First-principles data

[r2SCAN+SOC] trigonal BaLaPd2P2(11-20) slab in P-3m1, no. 164, 6.3 Å thin film: work function = 3.38 eV
[r2SCAN+rVV10] tetragonal MoNi2Al(110) slab in P4/mmm, no. 123, 3.8 Å thin film: work function = 4.49 eV
[HSE06 hybrid DFT] tetragonal AgCuGa4(101) slab in P4/mmm, no. 123, 13.7 Å thin film (remark: doubtful: the cells may differ in a second way, such as a distortion that only some of them made, so their differences needn't come from the stated change): work function = 4.21 eV
[GGA-PBEsol] orthorhombic AlSn4(001) slab in Ccce, no. 68, 9.9 Å thin film: work function = 4.21 eV